First-principles data

Q: What does r2SCAN give for a dilute Pd solute in Cr2N in P-31m (remark: it replaces Cr)?
A: The solution enthalpy at the solid solubility limit is 1.74 eV and the solute misfit volume is 6.6 Å³ per solute atom.

Task: estimate the r2SCAN result for Ba2Mg12Sn7 (0001) in P-3, no. 147 (outermost layer BaMg6Sn3, subsurface Sn).
Answer: mean in-plane tensile surface stress 0.4 N/m

Q: What does HSE06 give for O vacancy in tetragonal PbTiO3 in P4mm (site 1b at 0.5 0.5 0.84) (remark: further charges may be stable)?
A: The 0–0 transition energy for hole capture starting from charge state +1 is 2.38 eV, the Franck–Condon shift for hole capture at charge +1 is 1.11 eV, the average phonon energy ⟨ħω⟩ for hole trapping at a defect of charge +1 is 85 meV, the lower bound on the electron–phonon coupling strength (Huang–Rhys S) for hole capture at defect charge +1 is 13.1, the classical NMP hole-capture barrier (initial charge state +1) is 0.36 eV and the Eem (radiative h⁺ capture, initial charge +1) is 1.27 eV.

Q: What does r2SCAN give for Cu2Ga4Sr3 (001) in C2/m, no. 12 (outermost layer Cu, subsurface Sr)?
A: The work function is 3.07 eV.

Task: estimate the r2SCAN with HSE06 band edges result for Mg_Y in O3ScY in P6_3cm, no. 185 (Wyckoff site 4b, x = 1/3, y = 2/3, z = 0.04) (remark: further charges may be stable).
Answer: number of unpaired electrons per defect of charge +1 0.00, number of unpaired electrons per defect of charge 0 1 and number of unpaired electrons per defect of charge -1 0.00

Task: estimate the r2SCAN with HSE06 band edges result for F on S's site in ZnP2S6 in C2/c (site 8f at 0.11 0.09 0.59).
Answer: 0–0 transition energy for hole capture starting from charge state -1 1.56 eV, Franck–Condon shift for hole capture at charge -1 1.00 eV, Eem (radiative h⁺ capture, initial charge -1) 0.57 eV and 300 K emission peak width (FWHM) for capture of a VBM hole by the -1 charge state 0.54 eV

Task: estimate the HSE06 result for Br_Se in gamma-GaSe in R3m, no. 160 (crystallographic site 3a located at 0, 0, 0.29).
Answer: 300 K emission peak width (FWHM) for capture of a VBM hole by the 0 charge state 0.46 eV

Task: estimate the r2SCAN result for Cu5S7Sn2 in C2, no. 5.
Answer: minimum Cu–S interatomic distance 2.27 Å and minimum Sn–S interatomic distance 2.43 Å

Q: What does r2SCAN give for the (100) surface of TmCoGa5 in P4/mmm (ending in half a plane of Ga over TmCoGa2)?
A: The surface energy σ is 1.42 J m-2.

Task: estimate the DD-RSH-CAM result for Si_Sn in rutile O2Sn in P4_2/mnm, no. 136.
Answer: transition level ε(2+/1+) measured from the VBM 1.03 eV, transition level ε(2+/1+) measured down from the CBM 3.11 eV, transition level ε(1+/0) measured from the VBM 1.84 eV and transition level ε(1+/0) measured down from the CBM 2.30 eV

Q: What does r2SCAN with HSE06 band edges give for Ho_Cd in CdGeO5Pt in C2/c, no. 15 (chemical potentials set by the host's decomposition products) (remark: further charges may be stable)?
A: The ΔHf (EF = E_VBM + Eg/2) is 1.42 eV.

Q: What does HSE06 give for As_Si in H-type La2O7Si2 (2i position, fractional coordinates 0.16, 0.81, 0.09)?
A: The transition level ε(1+/1−) measured from the VBM is 3.83 eV, the transition level ε(1+/1−) measured down from the CBM is 3.05 eV, the transition level ε(1−/3−) measured from the VBM is 5.24 eV and the transition level ε(1−/3−) measured down from the CBM is 1.64 eV.